* Sr3Ag2Al9 (Immm): r2SCAN electric field gradient V_zz at Ag -2.56 ×10²¹ V/m², Ag-site field-gradient asymmetry parameter 0.88
* TlAc3O6 (Cmc21, no. 36): r2SCAN electric field gradient V_zz at Tl -20.6 ×10²¹ V/m², Tl-site field-gradient asymmetry parameter 0.60